compound, space group, system, experiment, functional, result
trigonal gold indium telluride (AuInTe₂), P3m1, -, -, GGA-PBEsol, N(E) within ~0.2 eV of E_F 0.232 states/eV per atom
tetragonal niobium cobalt silicide (Nb₄CoSi), P4/mcc, -, -, GGA-PBE, maximum atom-resolved spin moment 0.000 Bohr magnetons
orthorhombic ordered Sn₀.₅Ge₀.₅S₁.₅Se₀.₅, Ima2, +1.5% biaxial strain in the (001) plane, -, r²SCAN, a-axis length 7.654 Å; b lattice parameter 10.36 Å; lattice constant c 7.006 Å; mass density 4.381 g/cm3; average distance from each atom to its closest neighbor 2.485 Å; shortest Se nearest-neighbour distance 2.585 Å
alpha-Al₂O₃, R3̄c, "-3.6% biaxial strain in the (0001) plane, other dimensions held", "unstrained Al2O3 (corundum, R-3c): static permittivity = 9.8 (substrate ceramic)", GGA-PBE, low-frequency dielectric constant 9